Computed values

Within harmonic transition-state theory on optB88-vdW//rev-vdW-DF2, the reaction Ni(EtCp)2* → Ni(cyclo[C(CHCH3)CHCHCHCH])(EtCp)* + H* on Ni/Si-terminated NiSi(010) (axes b < a < c) (remark: the same calculation in rev-vdW-DF2 missed its lab check on barriers; an adsorbate's ring lies on the surface, and has nearly left its metal) is found to have a log10 of the reverse rate constant in s⁻¹ at 300 °C, per site at unit coverages of -4.0.
Within harmonic transition-state theory on r2SCAN+rVV10//rev-vdW-DF2, the reaction Al(CH3)3* → Al(CH3)2* + CH3* on Al/Ir-terminated IrAl(110) precovered with 2.9 CH2CHCH2 per nm² (simulation cell of 1.02 nm² in the surface plane) (remark: the same calculation in rev-vdW-DF2 missed its lab check on clean surfaces' barriers; no saddle, as the path falls straight to the products) is found to have a log10 of the reverse rate constant in s⁻¹ at 300 °C, per site at unit coverages of 5.6 and a log10 of the probability of reaction per impinging gas molecule at 300 °C, provided the layer does not block it of 0.0.
the reaction CH3OH* → CH3* + OH* on Ir(111) precovered with 2.9 CH2CHCH2 per nm² (1.03 nm² cell) was studied in harmonic transition-state theory on RPBE//rev-vdW-DF2 (remark: the program warned about an electronic state; a lower path, on which other bonds change too, may exist), where its log10 of the reverse rate constant in s⁻¹ at 300 °C, per site at unit coverages equals -3.2 and its log10 of the probability of reaction per impinging gas molecule at 300 °C, provided the layer does not block it equals -25.5.
the reaction Ni(dmap)2* → Ni(CH3N(CH3)CH2C(CH3)O)(dmap)* + H* on Al/Ni-terminated NiAl(110) precovered with 4.9 Al(CH3) per nm² (1.64 nm² cell, dmap: 1-dimethylamino-2-propoxide) was studied in harmonic transition-state theory on rev-vdW-DF2 (remark: this method missed its lab check on clean surfaces' barriers; close to its periodic image, so may depend on the cell's size; the barrier may be too high, as the path starts above the reactants' lowest state), where its log10 of the reverse rate constant in s⁻¹ at 300 °C, per site at unit coverages equals 8.8.